Cu2ScAlO4 (copper scandium aluminum oxide) (R-3m), 1/1 superlattice; HSE06; median photon energy hν for optical transitions: 7.505 eV
indium orthovanadate (I41/a); HSE06; median photon energy hν for optical transitions: 7.569 eV
ordered Cd0.5Hg0.5O (P21/c), 2/2 superlattice; rev-vdW-DF2; median photon energy hν for optical transitions: 3.899 eV
ordered SrMg0.5Zn0.5PF (P-4m2), 1/1 superlattice; r2SCAN; median photon energy hν for optical transitions: 5.011 eV
Al2SeSBrCl (Pm), 1/1 superlattice; r2SCAN+D3(BJ); median photon energy hν for optical transitions: 7.891 eV
reidite (zirconium(IV) silicate); PBEsol; median photon energy hν for optical transitions: 9.092 eV
ordered Sn0.5Ge0.5Se2 (I-4), 3/3 superlattice; DD-PBE0; median photon energy hν for optical transitions: 5.438 eV
SnSe2 (I-42d); DD-PBE0; median photon energy hν for optical transitions: 5.399 eV
KInO2 (P63/mmc); HSE06+BSE; median photon energy hν for optical transitions: 7.653 eV
lithium niobate-type zinc metagermanate; PBEsol; median photon energy hν for optical transitions: 8.953 eV
indium(II) sulfide (Pnnm); r2SCANh; median photon energy hν for optical transitions: 5.276 eV
Cd3S2Se (Cc); r2SCAN+rVV10; median photon energy hν for optical transitions: 5.834 eV
Ag2SiTeSe2 (Cmc21); PBEsol; median photon energy hν for optical transitions: 3.578 eV
ordered Sc0.5In0.5N (P-421m), 2/2 superlattice; B1WC; median photon energy hν for optical transitions: 6.816 eV
TiGeO4 (Cmmm), 1 + 1 superlattice; SCAN; median photon energy hν for optical transitions: 7.162 eV
ordered Mg0.75Zn0.25S (P-43m); WC; median photon energy hν for optical transitions: 6.508 eV